DFT results

AlF$_{6}$La [R-3] | r2SCAN0 | theoretical smallest direct gap 10.59 eV
MgGeP2 [I-42d] | evGW0@r2SCAN | theoretical band gap 2.10 eV [measured: MgGeP2 (sphalerite, F-43m): band gap 2.0 eV]
hexagonal O$_{3}$Y$_{2}$ [P-3m1], +1.8% shear strain between [0001] and [11-20] | HSE06+BSE | n(589 nm) with excitonic effects 2.167 [measured: unstrained O3Y2 (Ia-3): refractive index 1.92 (mean index)]
HfSe$_{3}$ [P2$_{1}$/m] | rVV10 | formation energy from the elements -0.95 eV atom⁻¹
F$_{4}$LuS$_{4}$Sc$_{3}$ [I4mm] | r2SCAN | volume per atom 14.2 Å³ per atom
RbKCaH4 [No. 107] | LDA | formation energy from the elements -0.37 eV atom⁻¹
B$_{2}$BrClO$_{6}$Sr$_{4}$ [P3m1] | r2SCAN | volume per atom 17.7 Å³ per atom
GePb$_{3}$Si$_{6}$ [R3m], on the lattice of Sn3GeSi6 | LAK | density of electronic states g(E) within roughly 0.2 eV on either side of the Fermi level 0.107 states/eV per atom
Al$_{3}$PSb$_{2}$ [I-4m2], +1% biaxial strain in the (110) plane | r2SCAN | lowest zone-center optical phonon frequency (negative if imaginary) 67.92 cm^-1 | directionally averaged lattice thermal conductivity κ$_{L}$ at 300 K 31.75 W/(m K) | κ$_{ph}$(300 K) perpendicular to the c axis 35.45 W/(m K) | direction-averaged lattice contribution to the thermal conductivity at 300 K with every element isotopically pure 32.58 W/(m K)
TaRuCo [P63/mmc], -3% uniaxial strain along [0001] | LDA | volume per atom 13.0 Å³ per atom
Br$_{3}$Cl$_{2}$In$_{3}$Tl$_{2}$ [Cm] | r2SCAN+rVV10 | formation energy from the elements -0.96 eV atom⁻¹
Sc2RuNi [P4/mmm] | HSE06 (remark: doubtful) | mean carrier speed at the Fermi energy 5.204 10⁵ m/s
HgS$_{2}$Se$_{2}$Zn$_{3}$ [Pm], +3% uniaxial strain along [100], other dimensions held | HSE06 | average distance from each atom to its closest neighbor 2.429 angstrom | shortest Zn nearest-neighbour distance 2.358 angstrom | maximum first-shell Zn–neighbour separation r$_{max}$ 2.559 angstrom
VSe [P63/mmc], +2% uniaxial strain along [0001], other dimensions held | PBEsol (remark: not the ground state) | theoretical band gap 0.00 eV
Co$_{2}$InMn [Fm-3m] | HSEsol | magnetization M 1.89 Bohr magnetons per atom
SbSn$_{7}$ [I-42m] | PBEsol | formation energy from the elements -0.02 eV atom⁻¹